Calculated properties

Q: What does PET-OMat-S (machine-learned potential) give for VPd$_5$Si (P4/mmm)?
A: The Hill shear modulus is 68.49 GPa, the Young's modulus (Voigt–Reuss–Hill average) is 181.3 GPa, the single-crystal elastic constant C11 is 227.9 GPa, the single-crystal elastic constant C12 is 147.7 GPa, the single-crystal elastic constant C13 is 133.3 GPa and the single-crystal elastic constant C33 is 259.6 GPa.

Q: What does PET-OMAD-S (machine-learned potential) give for Pd$_2$ZrPb$_3$ (Fmm2)?
A: The Hill shear modulus is 15.37 GPa, the Young's modulus (Voigt–Reuss–Hill average) is 43.63 GPa, the Hill-averaged Poisson ratio is 0.419, the aggregate compressional wave velocity V$_P$ is 3.054 km/s, the polycrystalline shear wave velocity is 1.140 km/s and the Θ$_D$ (elastic) is 138.2 K.

Task: estimate the GFN1-xTB (tight binding) result for Ga$_6$PAs$_5$ (R3).
Answer: Hill shear modulus 30.39 GPa, Young's modulus (Voigt–Reuss–Hill average) 77.42 GPa, single-crystal elastic constant C11 101.8 GPa, single-crystal elastic constant C12 38.79 GPa, single-crystal elastic constant C13 27.21 GPa and single-crystal elastic constant C33 123.3 GPa

Q: What does MACE-MPA-0 (machine-learned potential) give for BaFeMnP$_2$ (I$\bar{4}$m2)?
A: The Hill shear modulus is 47.51 GPa, the Young's modulus (Voigt–Reuss–Hill average) is 120.3 GPa, the highest Γ-point phonon frequency of the simulation cell is 333.9 cm^-1, the Hill-averaged Poisson ratio is 0.266, the aggregate compressional wave velocity V$_P$ is 5.148 km/s and the polycrystalline shear wave velocity is 2.906 km/s.

Task: estimate the MACE-MPA-0 (machine-learned potential) result for NbNi$_3$ (P2$_1$/m).
Answer: Hill shear modulus 97.20 GPa, Young's modulus (Voigt–Reuss–Hill average) 254.5 GPa, Hill-averaged Poisson ratio 0.309, aggregate compressional wave velocity V$_P$ 6.280 km/s, polycrystalline shear wave velocity 3.300 km/s and Θ$_D$ (elastic) 473.3 K

Q: What does MACE-MPA-0 (machine-learned potential) give for HfMo$_3$W$_2$N$_6$ (P3m1)?
A: The Hill shear modulus is 176.5 GPa, the Young's modulus (Voigt–Reuss–Hill average) is 456.7 GPa, the single-crystal elastic constant C11 is 566.9 GPa, the single-crystal elastic constant C12 is 263.0 GPa, the single-crystal elastic constant C13 is 230.6 GPa and the single-crystal elastic constant C33 is 754.0 GPa.

Task: estimate the PET-OMat-S (machine-learned potential) result for Nb4CoNi3Ge4 (I-42m).
Answer: Hill shear modulus 85.69 GPa, Young's modulus (Voigt–Reuss–Hill average) 222.6 GPa, single-crystal elastic constant C11 349.9 GPa, single-crystal elastic constant C12 55.68 GPa, single-crystal elastic constant C13 139.3 GPa and single-crystal elastic constant C33 293.3 GPa

Task: estimate the MACE-MPA-0 (machine-learned potential) result for AgCu$_2$AsTe$_3$S (Cm).
Answer: Hill shear modulus 11.23 GPa, Young's modulus (Voigt–Reuss–Hill average) 30.99 GPa, Hill-averaged Poisson ratio 0.380, aggregate compressional wave velocity V$_P$ 3.198 km/s, polycrystalline shear wave velocity 1.408 km/s and Θ$_D$ (elastic) 158.6 K